Compound & Symmetry & System & Method & Result \\
\hline
Ba$_{2}$ZrPbO$_{6}$ & I4/m & +0.8% equibiaxial strain in (001) & r2SCAN & E$_{strain}$ 1.414 meV/atom; average in-plane normal stress (+ tensile, − compressive) 2.118 GPa \\
InS & - & sheet, +3% uniaxial strain along a shortest lattice vector & PBEsol & E$_{strain}$ 4.745 meV/atom; σ$_{2D}$ (uniaxial, tensile positive) 1.575 N/m \\
B$_{6}$N$_{5}$P & Cm & biaxially strained by +2% in the (010) plane, cell otherwise fixed & PBEsol & E$_{strain}$ 13.53 meV/atom; average in-plane normal stress (+ tensile, − compressive) 15.69 GPa \\
Sc$_{4}$GeAlC$_{2}$ & P$\bar{6}$m2 & -1.5% uniaxial deformation along [0001] & PBE & V/N 17 Å³/atom \\